We ran PET-OMAD-S (machine-learned potential) on w-BN (-3% biaxial strain in (10$\bar{1}$0), no Poisson relaxation) and found that its lowest optical phonon at the zone centre (negative if imaginary) is 432.6 cm⁻¹. We ran DFT-PBEsol on Cs2AgBiF6 (Fm-3m) and found that its lowest optical phonon at the zone centre (negative if imaginary) is -40.94 cm⁻¹.